Simulation summary

| crystal | symmetry | case | theory | remark | net magnetization [μB per atom] |
|---|---|---|---|---|---|
| triclinic As₂CuMn₂O₈ | P1̄ | (0 0 1) facet, 18.5 Å film | r2SCAN | - | 0.85 |
| trigonal Cu₂Ni₃Ru | P3m1 | (112̄0) facet, 3.8 Å film | r2SCAN | - | 0.68 |
| tetragonal CrN₅Nb₄ | I4/m | (1 1 0) facet, 9.7 Å film | v2-sregTM | - | 0.26 |
| triclinic O₂V | P1̄ | (1 0 0) facet, 4.6 Å film | HSEsol | - | 0.33 |
| Mn2ZnC | R3m | - | PBEsol | - | 0.89 |
| TiRuCoGe | F-43m | (110) surface, 8.4 Å film | r2SCAN | doubtful | 0.03 |
| hexagonal Br₃CsNi | P6₃/mmc | - | HISS | - | 0.40 |
| monoclinic FeNiSe₄ | C2/m | nanosheet, 1 layer | LDA | - | 0.25 |
| gamma′-Co₃Ti | - | (3 1 1) facet, 6.4 Å film | EV93 | doubtful | 0.79 |
| tetragonal CuNi₄Pt₅ | P4/mmm | (1 1 0) facet, 3.8 Å film | LDA | - | 0.43 |
| trigonal AlCu₂FeO₄ | P3̄m1 | (101̄0) facet, 4.9 Å film | HSE06 | - | 0.62 |
| tetragonal CoPdTi₂ | P4/mmm | (1 1 0) facet, 9.9 Å film | r2SCAN+rVV10 | doubtful | 0.07 |
| orthorhombic AgCrSe₃Sn | Cmcm | (1 1 0) facet, 10.8 Å film | vdW-DF2 | - | 0.50 |
| monoclinic Cl₄GeMn | C2/m | nanosheet, 2 layers | HSE06 | - | 0.83 |
| cubic Al₄Co₃Pt | Im3̄m | - | rVV10 | - | 0.18 |
| MnB4 | Pnnm | - | v2-sregTM | - | 0.12 |